| crystal | space group | system | theory | remark | result |
|---|---|---|---|---|---|
| TaV2 | P63/mmc | - | DFT-r2SCAN | - | formation energy from the elements -0.14 eV/atom |
| tetragonal BPSi₂ | I4̄2d | (101) facet | DFT-r2SCAN | - | surface energy γ 1.81 J m-2 |
| orthorhombic perovskite calcium ruthenium trioxide | - | - | DFT-r2SCAN | - | degree of elongation of the equilibrium particle shape 1.01; flatness of the Wulff construction 1.02; area-weighted mean surface energy from the Wulff construction 1.44 J m-2; formation energy of a 5-nanometer particle -1.948 eV/atom; particle sphericity from the Wulff construction 0.96 |
| Ga8As7P | F-43m | neutral Ga vacancy | DFT-r2SCAN | - | M_tot(with vacancy) − M_tot(pristine) 0.00 Bohr magnetons |
| Fe3Ir8 | C2/m | (001) surface | DFT-r2SCAN | - | work function 4.21 eV |
| triclinic Ca₄NaNbO₂₅Si₅Ti₄ | P1 | point defect V_{O}⁰ | r2SCAN+U | - | M_tot(with vacancy) − M_tot(pristine) 0.00 Bohr magnetons |
| orthorhombic KSn₃As₃ (potassium tin arsenide) | Pnma | (001) facet | DFT-r2SCAN | - | ionisation energy 3.62 eV |
| tetragonal silicon dioxide | I4̄2d | point defect Agᵢ | DFT-r2SCAN | - | Eb of one added Ag atom -3.35 eV; V(host + one Ag atom) − V(host) 28.4 Å^3; total magnetic moment of the cell with one extra Ag atom relative to the pristine cell 1 Bohr magnetons |
| monoclinic NiPt₃Si₄ (nickel platinum silicide) | P2₁/m | point defect Heᵢ | DFT-r2SCAN | - | Eb of one added He atom -2.94 eV; V(host + one He atom) − V(host) 5.5 Å^3; total magnetic moment of the cell with one extra He atom relative to the pristine cell 0.00 Bohr magnetons |
| orthorhombic Zr₄FeN₂ (zirconium iron nitride) | Cmcm | - | DFT-r2SCAN | - | theoretical density 7.03 g/cm^3; decomposition energy ΔEd (compound minus competing phases) 46 meV/atom; energy of cohesion 6.45 eV/atom; D(EF) 0.42 per eV per atom |
| Cd3BeTe4 | I-42m | (110) surface, against: water | band alignment (HSE06, as a correction to r2SCAN+rVV10) | - | HER driving force of conduction-band electrons at pH 7 from HSE06 0.56 eV; HSE06 driving force for water oxidation at pH 7 0.42 eV; lesser of the H₂ and O₂ evolution margins in neutral water at the lowest-energy facet with the HSE06 hybrid functional 0.42 eV |
| CeCu4Al2 | I4/mmm | - | DFT-r2SCAN | - | net transport spin polarization along the majority-spin direction 0.00 %; smallest unscreened plasma frequency for any polarisation direction 2.93 eV; largest principal plasma frequency 3.07 eV; resistivity × mean free path (ρλ) 21.1 10⁻¹⁶ Ω m²; ρ × λ (best axis) 19.4 10⁻¹⁶ Ω m²; product of bulk resistivity and mean free path along the least favourable axis 22.1 10⁻¹⁶ Ω m² |
| triclinic Li₂Mo₃S₄ (lithium molybdenum sulfide) | P1 | - | r2SCAN+rVV10 | - | shear modulus G 38 GPa; E-modulus 98 GPa |
| orthorhombic CaLu₂O₄ (calcium lutetium oxide) | Pnma | (201) facet | DFT-r2SCAN | may be polar | surface energy γ 1.38 J m-2 |
| rhombohedral Mg₃Ga₂Se₆ (magnesium gallium selenide) | R3 | - | DFT-r2SCAN | - | shear modulus G 17 GPa; E-modulus 45 GPa |
| triclinic LaMo₆S₄Se₄ | P1 | - | r2SCAN+rVV10 | - | theoretical density 6.49 g/cm^3; decomposition energy ΔEd (compound minus competing phases) 6 meV/atom; energy of cohesion 5.24 eV/atom; D(EF) 0.49 per eV per atom |